First-principles data

With r2SCAN meta-GGA, we obtain for an In atom (bonded to 6 O; 4.00 Å from the defect) at interstitial H (charge -1; as a hydroxyl; nearest metals Ga at 2.5 Å, Ga at 2.6 Å, Ga at 2.9 Å, Ga at 3.0 Å and Zn at 3.2 Å) in amorphous InGaZnO_x (In/Ga/Zn molar ratio 1/2/1) (remark: such values missed their lab check, which had only other elements; a learned potential made the glass; metals trap two of the electrons, and in HSE06 such forms are almost never as stable as charge +1) a quadrupole coupling C_Q of ¹¹⁵In of 104 MHz and a field-gradient asymmetry η of 0.35. With ωB97M-V//ωB97X-D3(BJ), we obtain for the gas-phase dissociative electron attachment e⁻ + HiPr-amd → iPr-amd + H⁻ (parent molecule: N,N'-diisopropylacetamidine) (remark: not checked against measurements) a thermochemical threshold energy at 0 K of 3.31 eV. Calculations on the surface step TaF5* + H* ⟶ TaF4* + HF* on Al3Ta(110) terminated by Al with RPBE//rev-vdW-DF2 (remark: this method puts whole depositions too far uphill) yield a reaction energy (each species adsorbed separately) of 0.87 eV. Calculations on RuCp2 adsorbed on amorphous HfO2 with 6.7 OH per nm² (associative (non-dissociative) adsorption at 0.84 nm⁻²) with RPBE-D3//r2SCAN+rVV10 (remark: not checked against measurements; one small patch, and a learned potential made the glass) yield an adsorption energy (negative if bound) of -1.10 eV. Calculations on Cl/Ge(100), coverage 3.1 Cl nm⁻², adsorbed on the clean p(2×2) buckled-dimer reconstruction (simulation cell with a 1.28 nm² cross-section parallel to the surface) with HSE06//r2SCAN+rVV10 (remark: r2SCAN+rVV10 missed its lab check on level shifts) yield a shift of the vacuum level from the unmodified surface (against the potential deep in the slab) of 0.96 eV. With r2SCAN+rVV10 on rescaled r2SCAN geometries, we obtain for one S atom captured by the Al monovacancy in titanium aluminide (TiAl) (space group P4/mmm) (S with 8 Ti and 4 Al neighbors) (remark: not checked against measurements; run without spin, though r2SCAN would give the crystal moments) a binding energy of interstitial S to the vacancy (positive if they attract, without zero-point energy) of 3.33 eV and a binding energy of interstitial S to the vacancy (positive if they attract, with zero-point energy from r2SCAN) of 3.38 eV. With TASK on r2SCAN geometries, we obtain for 1.85 at.% In-substituted Si (Fd-3m, impurity density 9.2×10²⁰ cm⁻³) (neutral dopants on a regular lattice, r2SCAN cell of the dopant-free crystal, SOC off) (remark: not checked against measurements; the Fermi level is uncertain) a Fermi level below the valence band edge of 0.326 eV and a Fermi level below the conduction band edge of 1.096 eV. With r2SCAN+rVV10, we obtain for the reaction O-H* + Hf(NO3)4 → O-Hf(NO3)3* + HNO3 on a-Al2O3 (7.2 OH/nm²) (cell footprint 1.11 nm²) (remark: this method missed its lab check on barriers; one patch of a glass that a learned potential made; other bonds change too; the slab has a lower form) a transition-state energy (relative to the separated reactants) of -1.28 eV.